r2SCAN+rVV10 with HSE06 band edges predicts that a Pt$_2$Si(112) (I4/mmm) contact to BiFeO$_3$(11$\bar{2}$0) (R3c) (remark: this method failed a lab check: a barrier's change between two metals on one substrate) has an n-type Schottky barrier of 0.74 eV and a p-type Schottky barrier of 2.64 eV.